{"formula": "Al(C₂H₅)₃Br* → Al(C₂H₅)₃* + Br* on Al/Sc-terminated Al₃Sc(111)", "xc": "RPBE//rev-vdW-DF2", "remark": "no saddle was found on the path", "top of the proposed energy profile, referenced to the adsorbed reactant [eV]": 0.05}
{"formula": "Si(NH₂)₂F-NHSiH₃ + H2O reaction in aqueous solution (Si–N cleavage, silicon nitride cluster model)", "case": "3 further explicit waters, in pure water, associative path", "xc": "ωB97M-V/SMD//B3LYP-D4", "remark": "this method missed its lab check; in ωB97M-V/SMD it lies below a neighboring minimum, so is no barrier from that side", "ΔG‡ of TS4 (H transfer) measured from the separated reactants at 25 °C [kJ mol⁻¹]": 22.5}
{"formula": "monoclinic (P21/c) HfO2", "case": "clamped to the polar phase's (101) plane at -3% biaxial strain, in its own lowest orientation", "xc": "DFT (LDA)", "remark": "not checked against measurements; the monoclinic phase is strongly distorted", "film energy relative to the polar orthorhombic phase (Pca2_1) film [meV per formula unit]": 2.6}
{"formula": "GaAs (space group F-43m) doped with Be to 1.4×10²¹ cm⁻³ (6.25% substitution of Ga)", "case": "periodic array of neutral dopants, at the undoped r2SCAN lattice, no spin-orbit coupling", "xc": "DFT-r2SCAN", "remark": "not checked against measurements", "valence band maximum relative to the Fermi level [eV]": 0.339, "CBM position above EF [eV]": 1.341}